First-principles data

Q: What does LDA give for a 2D sheet of SnPbO2 (P4/nmm) (2 layers)?
A: The ionization energy is 5.51 eV.

Task: estimate the LDA result for a neutral V_Si center (next to 1 Ge, 1 Mo, 4 Si and 4 W) in WMoGeSi3 (P4mm) (24-atom cell).
Answer: density of states within about 0.4 eV of the Fermi energy 0.337 states/eV per atom